With r²SCAN+rVV10, we obtain for an NbOI2-type monolayer of NbOF2 (uniform polarization reversal at fixed lattice, at the transition state) (remark: not checked against measurements) a min. Nb-O bond length (Nb CN 6) of 1.83 Å, a maximum Nb–O bond length for Nb with coordination number 6 of 2.01 Å, a min. Nb-F bond length (Nb CN 6) of 2.06 Å and a maximum Nb–F bond length for Nb with coordination number 6 of 2.11 Å.
With r²SCAN+rVV10, we obtain for an NbOI2-type monolayer of NbOI2 (at -2% strain along the halogen-bridged axis with the other axis held, uniform polarization reversal at fixed lattice, at the transition state) (remark: not checked against measurements) a min. Nb-O bond length (Nb CN 6) of 1.84 Å, a maximum Nb–O bond length for Nb with coordination number 6 of 2.05 Å, a min. Nb-I bond length (Nb CN 6) of 2.78 Å and a maximum Nb–I bond length for Nb with coordination number 6 of 2.88 Å.